Calculated properties

Calculations on gaseous Co(acac)(C2H4) (name: (acetylacetonato)(ethylene)cobalt) with ωB97X-D3(BJ) yield a minimum Co–O distance between central atom and ligand of 1.937 Å, a center-to-ligand d_max(Co–O) of 1.993 Å, a distance between the central Co atom and a coordinating C atom of 2.000 Å, a smallest C2H4-Co-O angle of 116 degrees, a largest C2H4-Co-O angle of 148 degrees and an O–Co–O angle of 95 degrees.